First-principles data

compound  symmetry  system  theory  remark  result
CuAu-I ordered In$_{0.5}$Ga$_{0.5}$As  #115  complex of a missing indium atom and substitutional silicon on the gallium site, In and Ga in alternate (001) planes (the real alloy is mostly random), charge 0, C1 symmetry, local vibrational mode: the 2nd highest of 3  RPBE at r2SCAN's lattice  -  harmonic frequency calculated in the 64-atom host supercell with one k-point 340 cm^-1
a-SiO$_2$ (4.1 OH/nm²)  -  band of the Si-O stretch of OH bonded to Si (mixed with the bend of OH bonded to Si; motion of the slab's own bonds; the higher in wavenumber of 2 such; one mode per cell) at the reacting site before the step O-H* + O-Hf(NEtMe)3* → (O)2Hf(NEtMe)2* + HNEtMe (earlier: Hf(NEtMe)4 binds at O-H and loses NEtMe as HNEtMe), slab model with a cell area of 1.5 nm²  r2SCAN+rVV10  such values missed their lab check in r2SCAN+rVV10; one small patch, and a learned potential made the glass  ω$_{harm}$ 965 cm^-1
wurtzite ZnO  P63mc  N on O's site next to Si on Zn's site, charge +1, Cs symmetry, local vibrational mode: the 8th highest of 10, in a phonon gap  DFT (r2SCAN)  its lab check passed, but had no case like this  harmonic vibrational wavenumber 359 cm^-1; harmonic LVM frequency ω with ³⁰Si instead of ²⁸Si as the defect Si atom 358 cm^-1; harmonic frequency ω with nitrogen-15 substituted for the defect's nitrogen-14 atom 358 cm^-1; harmonic frequency ω with an O atom 1.69 Å away from the defect's Si labeled as ¹⁸O instead of ¹⁶O 350 cm^-1
ferroelectric orthorhombic HfO$_2$  -  complex of substitutional silicon on the hafnium site and substitutional nitrogen on the oxygen site, charge +1, at a 3-fold site of O, C1 symmetry, local vibrational mode: the 2nd highest of 3, mainly a stretch of O-Si  RPBE at r2SCAN's lattice  its lab check passed, but had no case like this  harmonic vibrational wavenumber 843 cm^-1
bare Ru(0001)  -  band of the skeletal bend at N bonded to two C and two Ru (mixed with the rock of CH3 bonded to N; symmetric Ru-N stretch of N bonded to two C and two Ru; the highest in wavenumber of 3 such; one mode per cell) at the reacting site before the step NMe2* → NMe* + CH3* (earlier: NMe2 is adsorbed alone), 1.0 nm² cell  r2SCAN+rVV10  such values missed their lab check in r2SCAN+rVV10  ω$_{harm}$ 516 cm^-1; harmonic frequency with H replaced by D 439 cm^-1
GaAs  -  complex of substitutional silicon on the arsenic site and substitutional oxygen on the arsenic site, charge 0, Cs symmetry, local vibrational mode: the 5th highest of 6, mainly a stretch of Ga-Si  DFT (r2SCAN)  -  harmonic vibrational wavenumber 351 cm^-1; harmonic LVM frequency ω with ³⁰Si instead of ²⁸Si as the defect Si atom 343 cm^-1
bare Ir(111)  -  band of the Ir-F stretch of F bonded to Ir (one mode per cell) at the reacting site after the step MoF6 → MoF5* + F*, 1.0 nm² cell  r2SCAN+rVV10  such values missed their lab check in r2SCAN+rVV10; the product may have lower forms  ω$_{harm}$ 553 cm^-1
amorphous InGaZnO4 with 6.9 OH per nm²  -  band of the O-H stretch of hydrogen-bonded OH bonded to Ga and In (one mode per cell) at the reacting site before the step O-SiH3* + H2O → O-SiH2(OH)* + H2 (earlier: SiH3(NiPr2) binds at O-H and loses NiPr2 as HNiPr2), 1.2 nm² cell  r2SCAN+rVV10  such values missed their lab check in r2SCAN+rVV10; one small patch, and a learned potential made the glass  ω$_{harm}$ 3379 cm^-1; harmonic frequency with H replaced by D 2465 cm^-1
(2×1)-reconstructed Si(100) surface with each dimer capped by one OH and one H and all OH on the same side of the row  -  band of the bend of OH bonded to Si (mixed with the Si-O stretch of OH bonded to Si; motion of the slab's own bonds; one mode per cell) at the reacting site after the step O-H* + O-MoO2Cl* → (O)2MoO2* + HCl (earlier: MoO2Cl2 binds at O-H and loses Cl as HCl), slab model with a cell area of 1.2 nm²  DFT-PBEsol  the product may have lower forms  ω$_{harm}$ 860 cm^-1
ZnTe  -  complex of an interstitial hydrogen atom and an interstitial hydrogen atom, charge 0, nearly D2d symmetry, local vibrational mode: the 2nd highest of 4, mainly a rattling of the whole H2 molecule, 2-fold degenerate  PBEsol at r2SCAN's lattice  -  harmonic frequency calculated in the 64-atom host supercell with one k-point 546 cm^-1
InP  -  complex of substitutional selenium on the phosphorus site and substitutional carbon on the phosphorus site, charge 0, Cs symmetry, local vibrational mode: the 2nd highest of 3  HSE06 at r2SCAN's lattice  -  harmonic frequency calculated in the 64-atom host supercell with one k-point 546 cm^-1
clean Mo(110) surface  -  band of the O-H stretch of OH bonded to three Mo (one mode per cell) at the reacting site after the step H2O → OH* + H* (H2O dissociates at a bond to H), slab model with a cell area of 1.1 nm²  r2SCAN+rVV10  such values missed their lab check in r2SCAN+rVV10; the product may have lower forms  ω$_{harm}$ 3746 cm^-1; anharmonic vibrational frequency in the Morse approximation 3545 cm^-1; harmonic frequency with H replaced by D 2728 cm^-1
cubic Sc2O3  Ia-3  N on O's site next to N on O's site, charge +1, C2 symmetry, local vibrational mode: the only one, mainly a stretch of N-N  PBEsol at r2SCAN's lattice  its lab check passed, but had no case like this  harmonic vibrational wavenumber 1133 cm^-1
GaN  -  complex of a nitrogen self-interstitial and substitutional phosphorus on the nitrogen site, charge 0, Cs symmetry, local vibrational mode: the highest of 4, shared by the defect's N and P  RPBE at r2SCAN's lattice  -  harmonic vibrational wavenumber 991 cm^-1
β-Si3N4(0001) with 6.0 NH2 and 6.0 NH per nm²  -  band of the Si-N stretch of NH bonded to Hf and Si (mixed with the rock of NH2 bonded to Si; one mode per cell) at the reacting site after the step N-H* + HfCp(NMe2)3 → N-Hf(C5H5)(NMe2)2* + HNMe2, 1.5 nm² cell  rev-vdW-DF2  such values missed their lab check in r2SCAN+rVV10; the product may have lower forms  ω$_{harm}$ 872 cm^-1
OH/H-terminated AlN(10-10) (one OH on each surface Al, one H on each surface N)  -  band of the N-H stretch of weakly hydrogen-bonded NH bonded to three Al (the higher in wavenumber of 2 such; one mode per cell) at the reacting site after the step O-H* + MoO2Cl2 → O-MoO2Cl* + HCl, slab model with a cell area of 0.9 nm²  r2SCAN+rVV10  the product may have lower forms  ω$_{harm}$ 3384 cm^-1; harmonic frequency with H replaced by D 2469 cm^-1
hydroxylated α-Al2O3(0001), with 15.3 bridging OH per nm²  -  band of the Si-O stretch of O bonded to two Al and Si (mixed with the bend of OH bonded to two Al; skeletal bend at Si bonded to three C and O; one mode per cell) at the reacting site before the step O-SiMe3* + Al2Me6 → O-Al2Me5* + SiMe4 (earlier: SiMe3(NMe2) binds at O-H and loses NMe2 as HNMe2), 1.4 nm² cell  r2SCAN+rVV10  such values missed their lab check in r2SCAN+rVV10  ω$_{harm}$ 938 cm^-1
p(2×2) asymmetric-dimer phase of bare Ge(100)  -  band of the antisymmetric deformation of CH3 bonded to N (4 modes per cell) at the reacting site after the step SiMe3(NMe2) → SiMe3* + NMe2*, slab model with a cell area of 1.3 nm²  rev-vdW-DF2  the product may have lower forms  intensity-weighted mean harmonic frequency 1424 cm^-1
clean (-111) facet of m-ZrO$_2$  -  band of the Hf-O stretch of O bonded to Hf and two Zr (mixed with the skeletal bend at Zr bonded to seven O; one mode per cell) at the reacting site after the step HfCl4 → HfCl3* + Cl*, slab model with a cell area of 1.3 nm²  r2SCAN+rVV10  such values missed their lab check in r2SCAN+rVV10; the product may have lower forms  ω$_{harm}$ 678 cm^-1
MgO(111) bearing 13.1 bridging OH per nm²  -  gain peak (mostly the antisymmetric deformation of CH3 bonded to N) in the infrared difference spectrum (after less before, reacting groups only, field normal to the surface, 20 cm-1 line width) of the step O-H* + Hf(NMe2)4 → O-Hf(NMe2)3* + HNMe2, slab model with a cell area of 0.9 nm²  r2SCAN+rVV10  such values missed their lab check in r2SCAN+rVV10; the product may have lower forms  ω$_{harm}$ 1507 cm^-1
c-BN  -  complex of an interstitial hydrogen atom and substitutional carbon on the boron site, charge -2, C1 but nearly Cs symmetry, local vibrational mode: the 3rd highest of 3, a bend or wag of H across its bond to C  HSE06 at r2SCAN's lattice  -  harmonic vibrational wavenumber 1439 cm^-1
ZnSe  -  interstitial hydrogen atom, charge -1, C2v symmetry, local vibrational mode: the highest of 3, an asymmetric Zn-H-Zn stretch  RPBE at r2SCAN's lattice  the structure may be metastable in r2SCAN  harmonic frequency calculated in the 64-atom host supercell with one k-point 1259 cm^-1
4H-SiC  -  complex of a silicon-on-carbon antisite defect and substitutional magnesium on the silicon site, 4H polytype, charge -1, C3v symmetry, local vibrational mode: the highest of 4, mostly of atoms other than the defect's Mg, 2-fold degenerate  DFT (r2SCAN)  may lie within the host's longitudinal optical band  harmonic vibrational wavenumber 968 cm^-1
β-Ga$_2$O$_3$  #12  complex of substitutional carbon on the oxygen site and substitutional carbon on the oxygen site, charge +1, at a 3-fold site of O, Ci symmetry, local vibrational mode: the only one, mainly a stretch of C-C  PBEsol at r2SCAN's lattice  its lab check passed, but had no case like this  harmonic vibrational wavenumber 1612 cm^-1
AlAs  -  complex of substitutional oxygen on the arsenic site and substitutional beryllium on the aluminum site, charge 0, C3v symmetry, local vibrational mode: the 2nd highest of 7, 2-fold degenerate  DFT (r2SCAN)  -  harmonic vibrational wavenumber 465 cm^-1; harmonic frequency calculated in the 64-atom host supercell with one k-point 466 cm^-1; ¹⁸O-labelled mode wavenumber in the harmonic approximation (label replacing the ¹⁶O of the defect) 446 cm^-1
ordered Hf$_{0.5}$Zr$_{0.5}$O$_2$  #7  complex of substitutional silicon on the hafnium site and substitutional silicon on the hafnium site, polar orthorhombic phase, Hf and Zr in alternate (001) planes, charge 0, C1 symmetry, local vibrational mode: the 2nd highest of 3 found about its light atoms, mainly a stretch of O-Si  DFT (r2SCAN)  its lab check passed, but had no case like this; may lie within the host's longitudinal optical band  harmonic vibrational wavenumber 795 cm^-1; harmonic frequency calculated in the 96-atom host supercell with one k-point 815 cm^-1; harmonic vibrational wavenumber with ³⁰Si substituted for ²⁸Si at both Si atoms of the defect 793 cm^-1